With optB88-vdW//r2SCAN+rVV10, we obtain for tetrakis(dimethylamido)molybdenum adsorbed on H-terminated Si(100)-(2×1), one H per surface dimer atom (supercell area of 1.18 nm²) (remark: not checked against measurements; an electron probably moves on adsorption) an adsorption energy for molecular (undissociated) adsorption, negative if favourable of -0.93 eV.
With optB88-vdW//r2SCAN+rVV10, we obtain for tetrakis(dimethylamido)molybdenum adsorbed on O-terminated TiN(111) with 1 ML O on the sites of the next N layer and H on 1/3 of the O atoms (supercell area of 0.93 nm²) (remark: not checked against measurements; a lower, reacted state exists) an adsorption energy for molecular (undissociated) adsorption, negative if favourable of -1.32 eV.